DFT results

[r2SCAN] wurtzite GaN, diffusion of interstitial Ti, path: the lowest for long-range travel within one plane, charge +2 (remark: a change of spin could lower the barrier; the supercell may bias an open shell's anisotropy; a doubtful electronic state; it may have changed its form; not checked against measurements): migration barrier at -2% biaxial strain in the (001) plane = 2.071 eV
[r2SCAN] 4H-SiC (space group P63mc), Co migration by the interstitial mechanism, path: the lowest for long-range travel within one plane, charge +1 (remark: the supercell may bias an open shell's anisotropy; it may have changed its form; not checked against measurements): migration barrier at -2% biaxial strain in the (001) plane = 1.940 eV